Computed values

When interstitial Ta in monoclinic HfO2 [P21/c] (charge -2, spin 1/2, about C1 symmetry, nucleus: O with 4 Hf at 2.15 to 2.27 Å and 1 Ta at 2.22 Å, 2.22 Å from the atom with the most spin) is calculated with r2SCAN on HSE06 geometries (remark: this charge is never the stable one; the sign means little, as η is near 1), the C_Q(¹⁷O) is 1.69 MHz.
We ran B2GP-PLYP-D3(BJ)//ωB97X-D3(BJ) on the gas-phase ion-pair formation e⁻ + SOF4 → SF4⁺ + O⁻ + e⁻ (remark: not checked against measurements) and found that its thermochemical threshold E_th(0 K) is 13.91 eV.
When the etch step (*Si)GeBr3 → *SiBr + GeBr2(g) (GeBr2 leaving) on Si(111) with one H on each top Si atom (simulation cell with a 1.15 nm² cross-section parallel to the surface) is calculated with transition-state theory on r2SCAN+rVV10 (remark: this method missed its lab check on barriers), the log10(k [s⁻¹]) of the activated step at 25 °C is -5.4, the log10(k [s⁻¹]) of the activated step at 250 °C is 2.4 and the log10(k [s⁻¹]) of the activated step at 600 °C is 6.6.
We ran B2GP-PLYP-D3(BJ)//ωB97X-D3(BJ) on e + SnH(SiH3) → H + Sn(SiH3)+ + 2e (dissociative ionization, gas phase) (remark: not checked against measurements) and found that its thermochemical threshold E_th(0 K) is 9.56 eV.
When the reaction C4H7O* → C3H7* + CO* at a full inhibitor layer of butanoic acid (bound by nPrCOOH → C4H7O* + O* + ½ H2; 3.9 per nm²) on pristine Mo(110) (cell footprint 1.54 nm²) is calculated with transition-state theory on optB88-vdW//r2SCAN+rVV10 (remark: r2SCAN+rVV10 missed its lab check on layers' densities and losses; the products may lie far above their lowest places), the base-10 logarithm of the reverse rate coefficient in s⁻¹ at 250 °C is 13.0.
When the gas-phase reaction Si(NMe2)4 → Si(NMe2)3 + NMe2 is calculated with PBE0-D3(BJ) (remark: not checked against measurements), the ΔH_diss(298 K) of the bond is 390.5 kJ/mol and the molar reaction entropy Δ_rS_m at 298 K and 1 bar is 228 J/(mol K).
When an In atom (bonded to 7 O at 2.17 to 2.42 Å) in amorphous InGaO_x (In/Ga = 2/1) (melt-quench model no. 2, without defects) is calculated with r²SCAN (remark: such values missed their lab check, which had only other elements; a learned potential made the glass), the QCC C_Q for In-115 is -184 MHz and the EFG asymmetry parameter η is 0.75.
We ran r²SCAN on O_i defect in amorphous In-Zn oxide, cation ratio In:Zn = 2:1 (q = -1, O bound to In (2.09 Å), In (2.15 Å) and In (2.18 Å)) (remark: a learned potential made the glass) and found that its QTAIM charge of that O atom is -1.02 e.